DFT results

DFT (PBEsol) run on rhombohedral Mg1 Sr5 in R32, rhombohedral finished: V/N = 46 Å³/atom
r2SCAN meta-GGA run on orthorhombic Ge1 Pd1 Si1 Zr1 in Pmn2_1, orthorhombic finished: mean density of states in a window of roughly ±0.2 eV centred on E_F = 0.240 states/eV per atom
PET-OMat-S (machine-learned potential) run on tetragonal Ca1 Se4 Si1 Tl2 in I-42m, tetragonal finished: elastic constant C11 = 35.78 GPa, elastic constant C12 = 10.78 GPa, elastic constant C13 = 14.85 GPa, elastic constant C33 = 58.90 GPa, elastic constant C44 = -0.31 GPa
TM run on rhombohedral Mg1 S2 Zn1 in R3m, rhombohedral, under biaxial strain of -3% in the (0001) plane finished: E(ε) − E(0) = 16.49 meV/atom, ⟨σ_∥⟩ (tension positive) = -4.141 GPa